- Co(Me-amd)2 adsorbed on Co/Si-terminated CoSi(100) precovered with 2.6 N(CH3)2 per nm², 1.56 nm² cell, Me-amd: N,N'-dimethylacetamidinate: rev-vdW-DF2 longest intra-adsorbate C-C bond length 1.52 Å